Simulation summary

Q: What does r2SCAN+rVV10 give for an F atom (bonded to 2 Hf of the surface) of reacted F2 (split into 2 × F (on Hf)) on pristine (001) facet of m-HfO₂ (adsorption density 0.95 nm⁻²) (remark: the surface is metastable, as it has a lower form; other products may be lower)?
A: The shortest bond length F-Hf (to the surface) is 2.06 Å, the longest bond length F-Hf (to the surface) is 2.17 Å and the height above the adsorbate-free surface's top heavy atom is 0.1 Å.